{"compound": "diamond cubic silicon", "space_group": "Fd-3m", "system": "N_i–Ge_Si, charge +1, Cs symmetry, local vibrational mode: the 2nd highest of 2", "method": "r2SCAN meta-GGA", "harm. freq. [1/cm]": 815, "vibrational wavenumber in the harmonic approximation using a cell with 64 sites and a single k point [1/cm]": 829, "harmonic vibrational frequency with the defect's ¹⁴N replaced by ¹⁵N [1/cm]": 793}